Simulation summary

According to r2SCAN on HSE06 geometries, strontium replacing hafnium (SrHf) in baddeleyite-type hafnium oxide (charge -1, spin 1/2, about C1 symmetry, nucleus: Hf with 7 O at 1.97 to 2.30 Å, 2.09 Å from the atom with the most spin) (remark: this charge is never the stable one) has a Voronoi spin population of the atom of -0.011 electrons. According to HSE06, rhodium replacing silicon (RhSi) in 3C-silicon carbide (3C polytype, charge 0, spin 1/2, about C3v symmetry, nucleus: Rh with 4 C at 1.99 to 2.03 Å, part of the defect and with the most spin) has a Voronoi spin population of the atom of 0.352 electrons, an integrated p spin density inside the atomic PAW sphere of 0.045 electrons and an integrated d spin density inside the atomic PAW sphere of 0.254 electrons.